Calculated properties

Crystal & Space group & Case & Theory & Result \\
\hline
WNb3S7Te & Pm & +2.4% biaxial strain in the (001) plane, other dimensions held & rev-vdW-DF2 & electronic density of states near the Fermi level (within about 0.4 eV) 0.622 states/eV per atom; elastic strain energy 15.06 meV per atom; mean in-plane stress σ∥ (positive = tensile) 5.010 GPa \\
MgCr5Se8 & F-43m & - & DFT (r2SCAN) & electronic density of states near the Fermi level (within about 0.4 eV) 0.275 states/eV per atom; electron spin polarization in an energy window around EF 99.87 %; highest spin moment of any atom 3.751 μB \\
Ni6In2Sn4BiSb & P1 & - & N12 & electronic density of states near the Fermi level (within about 0.4 eV) 0.473 states/eV per atom \\
Ni3GaVSe8 & R3m & - & DFT (r2SCAN) & electronic density of states near the Fermi level (within about 0.4 eV) 0.524 states/eV per atom \\
V4Se7S & P3m1 & no spin & HSE06+D3(BJ) & electronic density of states near the Fermi level (within about 0.4 eV) 0.493 states/eV per atom \\
W4IrPtNi2Al8 & Fmm2 & - & DFT (LDA) & electronic density of states near the Fermi level (within about 0.4 eV) 0.489 states/eV per atom \\
Ti7MnB8 & Cm & - & SCAN+rVV10 & electronic density of states near the Fermi level (within about 0.4 eV) 0.412 states/eV per atom \\
CaCu4SbAs & Cmmm & - & DFT (PBEsol) & electronic density of states near the Fermi level (within about 0.4 eV) 0.247 states/eV per atom \\